Simulation summary

Within GGA-PBEsol, Pca2₁ Hf0.75Zr0.25O2 with 6.25% Sc on cation sites, compensated by vacancies on 1.56% of O sites (stress-free, one quasi-random Hf23Zr7Sc2O63 cell, uniform polarization reversal with the polar and spacer layers swapping roles) (remark: not checked against measurements) is found to have an E_reversed − E_initial (dopants fixed in place) of 13.9 meV per formula unit and a spontaneous polarisation along c, taken as half the switched charge of 50.6 μC cm⁻². Within r²SCAN+rVV10, polar orthorhombic (Pca21) HfO2 with La on 3.12% of the cation sites and V on 3.12% of the cation sites (stress-free, one quasi-random Hf30LaVO64 cell, uniform polarization reversal with the polar and spacer layers swapping roles) (remark: not checked against measurements) is found to have an E_reversed − E_initial (dopants fixed in place) of -1.0 meV per formula unit and a spontaneous polarisation along c, taken as half the switched charge of 49.1 μC cm⁻². Within r²SCAN, Pca2₁ HfO2 with Y on 12.5% and W on 6.25% of the cation sites (stress-free, one quasi-random Hf26Y4W2O64 cell, uniform polarization reversal through the tetragonal structure) (remark: not checked against measurements) is found to have an E_reversed − E_initial (dopants fixed in place) of -0.3 meV per formula unit and a spontaneous polarisation along c, taken as half the switched charge of 46.7 μC cm⁻². Pca2₁ ZrO2 with Ba on 3.12% and Ta on 6.25% of the cation sites (stress-free, one quasi-random Zr29Ta2BaO64 cell, uniform polarization reversal through the tetragonal structure) was studied in LDA (remark: not checked against measurements), where its E_reversed − E_initial (dopants fixed in place) equals -6.0 meV per formula unit and its spontaneous polarisation along c, taken as half the switched charge equals 56.7 μC cm⁻². Within GGA-PBEsol, Pca2₁ ZrO2 with 3.12% Be on cation sites, compensated by vacancies on 1.56% of O sites ((111) film at +2% biaxial strain, one quasi-random Zr31BeO63 cell, uniform polarization reversal with the polar and spacer layers swapping roles) (remark: not checked against measurements) is found to have an E_reversed − E_initial (dopants fixed in place) of -0.8 meV per formula unit and a spontaneous polarisation along c, taken as half the switched charge of 40.3 μC cm⁻². cerium-doped HfO2 in the polar Pca2_1 phase, Ce on 12.5% of cation sites ((111) film at 0% biaxial strain, one quasi-random Hf28Ce4O64 cell, uniform polarization reversal with the polar and spacer layers swapping roles) was studied in r²SCAN+rVV10 (remark: not checked against measurements), where its E_reversed − E_initial (dopants fixed in place) equals 6.3 meV per formula unit, its spontaneous polarisation along c, taken as half the switched charge equals 48.6 μC cm⁻² and its spontaneous polarization Ps perpendicular to the film plane equals 28.3 μC cm⁻².